Calculated properties

aqueous cleavage of the Si-N bond of Si(OH)3-NHSiH3 (a cluster model of silicon nitride) by NH2OH (by its O), 3 further explicit waters, etchant at 1 mol/L, associative path
functional: ωB97M-V/SMD//B3LYP-D4
remark: this method missed its lab check
product complex (PC) electronic energy relative to infinitely separated reactants: -56.4 kJ mol⁻¹